Computed values

With HSE06 on r²SCAN+rVV10 geometries, we obtain for tin-doped ZrO₂ in the polar Pca2_1 phase, Sn on 3.12% of cation sites (stress-free, one SQS (Zr₃₁SnO₆₄), homogeneous switching, polar layers become spacers and spacers become polar) (remark: not checked against measurements; the band's highest image may be no saddle; may be too low, as this method's own top may lie elsewhere; another path to the same state is lower) a polarisation switching barrier of 29.7 meV per formula unit.
With LDA, we obtain for polar o-ZrO₂ with 6.25% of the cations replaced by Sc and 1.56% of the O sites left vacant as compensation ((001) film, equibiaxial strain -1%, one SQS realization (Zr₃₀Sc₂O₆₃), lowest unconstrained path found for polarization switching in 32 f.u.) (remark: not checked against measurements; the path passes a structure below both polar states) a polarisation switching barrier of 29.8 meV per formula unit.
Calculations on carbon-doped ZrO₂ in the polar Pca2_1 phase, C on 3.12% of cation sites (σ = 0, Zr₃₁CO₆₄ SQS (one configuration), lowest path found for P reversal of 32 f.u., no constraint on the path) with r²SCAN (remark: not checked against measurements) yield a polarisation switching barrier of 58.8 meV per formula unit.
Calculations on Al₀.₆₇Sc₀.₃₃N (wurtzite), Ga content 8.33% of cation sites ((0001) film, equibiaxial strain +1%, one SQS realization (Al₂₈Sc₁₆Ga₄N₄₈), lowest unconstrained path found for polarization switching in 48 f.u.) with r²SCAN+rVV10 (remark: not checked against measurements) yield a polarisation switching barrier of 59.9 meV per formula unit.